{"formula": "amorphous SiO₂ with 4.1 OH/nm²", "case": "reaction Mo(CO)6 → Mo(CO)5* + CO at a full inhibitor layer of 1,2,4-triazole (bound by triazole + OH* → C2H2N3* + H2O; 3.4 per nm²), 1.45 nm² supercell", "xc": "optB88-vdW//r2SCAN+rVV10", "remark": "not checked against measurements; one patch of a glass that a learned potential made; the slab has a lower form", "TS energy relative to separated reactants [eV]": 0.96, "activation barrier relative to the adsorbed state [eV]": 1.70, "ΔETS, inhibited minus uninhibited surface, each at its best site [eV]": 0.82, "ΔE_rxn (separated reactants → adsorbed products) [eV]": 0.76, "net reaction energy with reactants and products at infinite separation [eV]": 0.97}